Formula & Space group & Case & Functional & Result \\
\hline
hexagonal Ru & P6$_{3}$/mmc, no. 194 & O interstitial, most stable position, O coordination: 4 Ru & r2SCAN & O Bader charge -0.96 e; V$_{Bader}$(O) 7.0 Å³ \\
gaseous Se(NHMe)2 & - & name: bis(methylamido)selenium & ωB97M-V//ωB97X-D3(BJ) & E(cation, optimized) − E(cation, neutral geometry) -0.88 eV \\